Calculated properties

We ran r2SCAN on cubic zinc-blende AlN with 4.17% of the cations substituted by Fe (stress-free, one quasi-random Al46Fe2N48 cell) (remark: not checked against measurements) and found that its a-axis lattice parameter is 4.377 Å.

We ran r²SCAN on r²SCAN+rVV10 geometries on a C atom (bonded to 3 H and Ga; one of 3 alike) of intact adsorbed GaMe3 on hydroxylated MgO(111), with 13.1 bridging OH per nm² (coverage 1.09 per nm²) and found that its Q_Bader of C (ground state) is -0.39 e, its final-state Bader charge of C, including the core-hole charge is -1.21 e, its extra electrons in the adsorbate's Bader volumes with the core hole relative to the ground state (overestimate of charge transfer) is 0.09 and its CLS_max − CLS_min for C 1s over like atoms (initial state) is 0.11 eV.

We ran CCSD(T) with measured sublimation enthalpies on the reaction of WOCl₄(g) with 4/3 NH₃(g) to form W(s), 2/3 N₂(g), 1/2 O₂(g) and 4 HCl(g) and found that its ΔH(298 K) of reaction is 3.75 eV.

We ran HSE06 on a near-interface O vacancy in a-SiO₂/β-Ga₂O₃(010) (2.4 Å into the β-Ga2O3 from interface 1, at a site bonded to 4 Ga) (remark: one site in one model; a metastable level; this method missed its lab check) and found that its E_t − E_v (+1/0), a-SiO₂ is 3.43 eV and its E_CBM(a-SiO₂) − ε(+1/0) is 4.05 eV.

When Si/Ti-terminated Ti₅Si₃(0001) with one outermost Si atom replaced by Ru is calculated with rev-vdW-DF2 (remark: this method missed its lab check on pure metals; reference state: run without spin, though it may be magnetic), the E_seg (vs. equivalent site 5.1 Å deep, negative when this site is preferred) is -0.51 eV.

We ran ωB97M-V/SMD//B3LYP-D4 on the fourth transition state in the aqueous cleavage of the Si-N bond of Si(NH2)2(OH)-NHSiH3 (a cluster model of silicon nitride) by H3PO4 (6 further explicit waters, etchant at 1 mol/L, associative path; at this point: H transfer) and found that its WBI(Si–N_leaving) is 0.63, its IAO-derived charge of the silicon center is 1.74 e and its intrinsic atomic orbital (IAO) charge of the departing nitrogen is -1.15 e.

We ran ωB97X-D3(BJ) on the gas-phase protolysis TiH2CpCl + H2 → TiH3Cp + HCl and found that its length of the newly formed Ti–H bond in the first product is 1.71 Å, its Mayer's bond order for the new titanium-hydrogen bond in the first-listed product is 0.95, its Hirshfeld partial charge on the Ti atom of the first product is 0.37 e, its interatomic distance R(H-Cl) of the newly created bond in the second product is 1.28 Å and its MBO of the newly formed H–Cl bond in product 2 is 0.99.

We ran transition-state theory on RPBE//r²SCAN+rVV10 on the reaction B2H6(g) → BH3* + BH3* (dissociative adsorption; the two halves go to neighbouring atoms of two dimers in one row) at whichever two nearby dimer atoms give the lowest path (bare Ge and bare Ge) on clean germanium (001) surface with a 2×1 reconstruction (2.56 nm² cell) (remark: r2SCAN+rVV10 missed its lab check on barriers) and found that its log10 of the number of barrier crossings per second per free site from the gas at 1 Torr, 300 °C is -6.9, its log10 of the number of barrier crossings per second per free site from the gas at 1 Torr, 400 °C is -5.4 and its log10 of the number of barrier crossings per second per free site from the gas at 1 Torr, 500 °C is -4.3.

We ran r2SCAN on Ba/Nb co-substituted ZrO₂ (monoclinic, P21/c) with cation fractions of 6.25% and 12.5%, respectively (stress-free, one quasi-random Zr26Nb4Ba2O64 cell) (remark: not checked against measurements) and found that its min(a_pc, b_pc, c_pc) is 5.206 Å, its intermediate axis length of the pseudocubic unit cell is 5.235 Å and its largest of the three pseudocubic cell lengths is 5.361 Å.

When Ga on Si's site next to Mg on Si's site in 4H-SiC (space group P63mc) (in its lowest form at each charge) is calculated with HSE06 (remark: the pair may not be bound; not checked against measurements), the ΔV_rel (q = -2, E_F = E_V) is 12.5 Å3, the relaxation volume ΔV_rel of the -2 charge state, Fermi energy at the conduction band edge is 11.8 Å3, the ∂E^f/∂ε_biax, (001) plane, tensile ε > 0, q = -2, E_F = VBM is -334 meV/%, the dE_f/dε for uniaxial stress ∥ [100] (ε > 0 in tension, q = -2, E_F = E_VBM, min. over orientations) is -137 meV/% and the strain coefficient of the formation energy (tension positive) for uniaxial loading along [100] with free lateral relaxation, most positive over orientations, charge -2, Fermi level at E_V is -130 meV/%.

We ran a mean-field microkinetic model on rev-vdW-DF2 (worse than guessing on published processes) on thermal ALD of CuAl2 on Al/Cu-terminated θ-CuAl2(101) from [Cu(Me-amd)]2, then Al(CH3)2Cl, then H2 (doses: 10 Pa for 2 s then 100 Pa for 10 s then 100 Pa for 10 s, with 5 s purges, Me-amd: N,N'-dimethylacetamidinate) (remark: this model missed its lab check; growth from the precursor alone may be false; the precursor already loosens a ligand as it lands; the model has no sink for the precursor's carbon, so any that stays limits growth; saturation is unsure, as dense layers rebuild the surface; no growth of CuAl2, with solid C favoured; that may be false, as this functional puts deposition too far uphill; not yet steady) and found that its net growth per cycle (GPC) of Al at 100 °C is 0.00 atoms/nm² and its net growth per cycle (GPC) of Cu at 100 °C is 0.12 atoms/nm².

When an MFM capacitor at 0 V (ferroelectric: tetragonal P4mm PbZr₀.₅Ti₀.₅O₃ (001), both electrodes: Al (001)) (16 cation planes thick, ending in (Zr,Ti)O2 below and PbO above, ordered alloy, fcc Al strained to fit the film, abrupt single-domain model, polarized away from the top interface, planes counted from the interface that the polarization points away from) is calculated with r²SCAN+rVV10 (remark: not checked against measurements), the layer-averaged cation Bader charge (cation layer 13) is 1.40 e, the layer-averaged cation Bader charge (cation layer 14) is 2.46 e, the layer-averaged cation Bader charge (cation layer 15) is 1.40 e and the layer-averaged cation Bader charge (cation layer 16) is 2.21 e.

When the H interstitial near the interfaces of a HfO₂/SiO₂/Si(001) gate stack (1.3 Å into the amorphous HfO2 from interface 3, the second interface of SiO2 with HfO2, bonded to 1 O at charge +1, bonded to 2 Hf at charge -1) is calculated with HSE06 (remark: one site in one model), the net magnetic moment (spin only) in charge state -1 is 0.00 Bohr magnetons, the distance from the H atom to its nearest bonded neighbor, Hf, in the -1 charge state is 1.959 Å and the IAO partial charge on H (charge state -1) is -0.29 e.

We ran r2SCAN on an O atom (bonded to 4 In; 3.34 Å from the defect) at an O vacancy holding one H (charge +1; as H on metal; the missing O was bonded to 3 In and 1 Ga; nearest metals Ga at 1.9 Å, In at 2.3 Å, In at 2.5 Å, In at 2.8 Å and In at 3.5 Å) in amorphous In-Ga-Zn oxide (In:Ga:Zn = 10:1:1) (remark: not checked against measurements; a learned potential made the glass; without the cell's charged background, about 0.2 eV higher per unit of positive charge; with the core hole its sign may differ) and found that its O 1s BE shift (initial state only) vs. mean O BE of the defect-free film is 0.45 eV and its O 1s BE shift (initial state only, same atom, defective minus pristine) is 0.14 eV.

We ran PBEsol ΔSCF on r²SCAN+rVV10 geometries on a C atom (in C4H12N2Sb; bonded to 3 H and N; 1.1 Å above the adsorbate-free surface's top heavy atom; one of 3 alike) of the adsorbed product of the step O-H* + Sb(NMe2)3 → O-Sb(NMe2)2* + HNMe2 on hydroxylated monoclinic HfO2(-111), with 2.3 terminal OH and 2.3 bridging OH per nm² (coverage 0.76 per nm²) (remark: its lab check passed, but had no case like this; the product may have lower forms; less sure, as electrons probably drifted into a level that the hole pulls down) and found that its BE(C 1s) relative to E_vac of the surface prior to adsorption (single-line experimental calibration) is 290.72 eV.

When the recoil ejection of Cl from the surface of Si(111):H (1 H per top Si) + 2.6 HCl/nm² (kick along the outward normal to the Cl atom, which has 1 Cl-Si bond to the surface and is outermost, 1.15 nm² cell at 0 K, one trajectory after a recoil of 3.997 eV, the departing fragment being the kicked atoms with any ligands that hung on them, less any that have broken away) is calculated with r²SCAN molecular dynamics, the rise of the departing fragment at a time of 12.9 fs is 0.59 Å, the rise of the departing fragment at a time of 23.67 fs is 1.02 Å, the rise of the departing fragment at a time of 39.07 fs is 1.52 Å, the rise of the departing fragment at a time of 65.47 fs is 2.02 Å, the rise of the departing fragment at a time of 98.47 fs is 2.50 Å and the rise of the departing fragment at a time of 212.87 fs is 3.01 Å.